Al2B3N4P (Imm2) / HISS / calculated VBM–CBM gap 2.44 eV
BaAs2InS4 (I222) / HISS / calculated VBM–CBM gap 0.00 eV
SrAg2Se2 (I4/mmm) / hybrid DFT (HSE06) / calculated VBM–CBM gap 1.22 eV
Sn7Si (R3m), +1.5% biaxial strain in the (11-20) plane, other dimensions held / hybrid DFT (HSE06) / calculated VBM–CBM gap 0.00 eV
AlBNP (P3m1), at 20 GPa / M06-2X / calculated VBM–CBM gap 3.97 eV
ZnIn2SnAs4 (I-42m) / r2SCAN50 / calculated VBM–CBM gap 2.53 eV
RbMgSb (P4/nmm), at 0.5 GPa / WC / calculated VBM–CBM gap 1.10 eV
NbAl7 (Fm-3m) / DFT (r2SCAN) / calculated VBM–CBM gap 0.00 eV
CaCu2AlS4 (I-42m), at the lattice parameters of CaAg2AlS4 / DFT (r2SCAN) / calculated VBM–CBM gap 0.00 eV
Ta2ZrWC3 (R3m), on the lattice of Ta2NbWC3 / hybrid DFT (HSE06) / calculated VBM–CBM gap 0.00 eV
MgScS2 (R-3m) / HISS / calculated VBM–CBM gap 0.00 eV
Sn2SSeTe2 (P3m1), (0001) biaxial strain, ε = -2% / rVV10 / calculated VBM–CBM gap 0.00 eV
TiNiB4 (Cmmm) / DFT-PBEsol / calculated VBM–CBM gap 0.00 eV
Mg4Bi2O (I4/mmm) / HISS+SOC / calculated VBM–CBM gap 0.48 eV
WMo3SSe7 (P3m1), at 6 GPa / evGW0@r2SCAN / calculated VBM–CBM gap 0.75 eV
η-AuSn4 (Ccce), (010) biaxial strain, ε = -1.6% / HISS+SOC / calculated VBM–CBM gap 0.00 eV